DFT results

PtPdNiAl (Pmmm) by HSE06 → electronic DOS in a window of about ±0.4 eV centered on the Fermi energy 0.200 states/eV per atom, spin polarization around the Fermi energy -18.43 %, largest single-site spin moment (m_max) 0.928 μ_B
monoclinic ScCdMgN (No. 10), 3/3 superlattice by HSE06 → electronic DOS in a window of about ±0.4 eV centered on the Fermi energy 0.342 states/eV per atom
trigonal GaAlPt2Mg2 (No. 164), 2/2 superlattice by r²SCAN → electronic DOS in a window of about ±0.4 eV centered on the Fermi energy 0.302 states/eV per atom
tetragonal GaAlCr5Mo (No. 115), 2/2 superlattice by PBEsol → electronic DOS in a window of about ±0.4 eV centered on the Fermi energy 0.656 states/eV per atom